Simulation summary

Li2RuTaO6 [Pc]
functional: r2SCAN meta-GGA
V/N: 10.1 Å^3/atom